DFT results

Calculations on UIr₂Ge₂ (P4/nmm, No. 129) with PBEsol (remark: not the ground state) yield an a of 4.141 Å, a unit-cell parameter c of 10.06 Å, a density ρ of 14.78 g/cm3, a nearest-neighbor distance averaged over all atoms of 2.563 Å and a shortest interatomic distance of 2.369 Å. In the lab, it shows a = 4.156, c = 9.773 Å (HT modification, CaBe2Ge2 type).

Calculations on B2 NpAs with SOGGA yield an average DOS within approximately ±0.4 eV of the Fermi level of 2.394 states/eV per atom, a spin polarization near the Fermi level of 88.83 % and a max. atomic spin moment ms of 3.743 Bohr magnetons. Measurements on NpAs (Fm-3m) find an ordered moment of 2.5 μB (for Np, 4.2 K).

Calculations on KHS (R3m, No. 160) with PBEsol yield an a of 4.918 Å and a unit-cell parameter c of 9.594 Å.

Calculations on a Sr₂IrAuIn₄(010) slab (Amm2, No. 38) (slab thickness = 11.2 Å) with LDA yield an average DOS within approximately ±0.2 eV of the Fermi level of 0.651 states/eV per atom.

With r²SCAN, we obtain for Te incorporated on the Se sublattice (4-fold site) in Bi₂Se₃O₁₀ (C2/c, No. 15) (sublattice concentration 1/6) a calculated largest eigenvalue gap in the neighborhood of the Fermi level of 3.167 eV and a calculated HOMO-LUMO energy gap ΔEHL of 3.167 eV.

Calculations on Sr₂Mg₂AgAu₃Zn₂ (C2, No. 5) with PBEsol yield a cell volume per atom of 22 Å³/atom.

With r²SCAN, we obtain for the (10-11) surface of Ti4C (R-3m) (7.7 Å film) a surface energy per unit area of 2.3 J/m^2.

Calculations on corundum-type In2O3 (R-3c) with TPSS yield a strong-absorption edge at α = 10 × 10⁴ cm⁻¹ of 2.927 eV, a reflectance (589 nm) of 16.61 %, an optical constant n at 589 nm of 2.352, an imaginary part of the refractive index at 589 nm of 0.214, an optical constant n at 193 nm of 2.087 and an imaginary part of the refractive index at 193 nm of 0.958. In experiments on In2O3 (cubic, Tl2O3 type, Ia-3), the refractive index is 2.08 (at 589.3 nm).